Calculated properties

## Na2AcYTe4 (P2/m)
PET-OMat-S (machine-learned potential) results
bulk modulus: 26 GPa

## AlZnNi (P4₂/mmc)
GGA-PBEsol results
bulk modulus: 120 GPa

## Pb₆Se₅Te (C2/m)
GGA-PBEsol results
bulk modulus: 52 GPa

## MnAuPt₆ (Fm-3m)
HISS results
remark: not the ground state; doubtful
bulk modulus: 222 GPa

## Pb₂CdSe₃ (P-3m1)
SevenNet-l3i5 (machine-learned potential) results
bulk modulus: 53 GPa

## PtCs₂F₂Br₂ (Pmm2)
SevenNet-0 (machine-learned potential) results
bulk modulus: 10 GPa

## Zn₂HgSSe₂ (Cm)
GGA-PBEsol results
bulk modulus: 64 GPa

## AlMoTi₂ (Fm-3m)
r²SCAN results
bulk modulus: 158 GPa